According to PBEsol ΔSCF on r2SCAN+rVV10 geometries, a C atom (in C2H7O3Si; bonded to 3 H and Si; one of 2 alike) of the adsorbed product of the step O-SiHMe2* + O3 → O-SiMe2(OOOH)* (earlier: SiH2Me2 binds at O-H and loses H as H2) on silanol-terminated SiO₂ (α-cristobalite, (101) face) with 4.9 single ≡Si–OH sites per nm² (coverage 0.61 per nm²) (remark: not checked against measurements; the product may have lower forms) has a core-level C 1s binding-energy shift (relative to C bonded to 3 H and Si in gaseous SiH2Me2) of -0.48 eV.